First-principles data

| Crystal | Symmetry | Method | Mean Bader basin volume V$_{Bader}$ of Rb [Å^3] | Mean Bader basin volume V$_{Bader}$ of Lu [Å^3] | Mean Bader basin volume V$_{Bader}$ of Se [Å^3] |
|---|---|---|---|---|---|
| RbLuSe$_{2}$ | P6$_{3}$/mmc, No. 194 | r²SCAN+rVV10 | 27.8 | 14.7 | 36.4 |